1. Ge diffusing along the Rh(111)/TiN(111) CSL interface (Ti termination), coincidence-site match of 16:13 surface cells, θ = 13.9°, TiN strain -0.4%, -0.4%: PBEsol (remark: the same calculation in r2SCAN missed its lab check; an idealized interface) energy of the substitutional Ge above the most stable state of Ge there 0.00 eV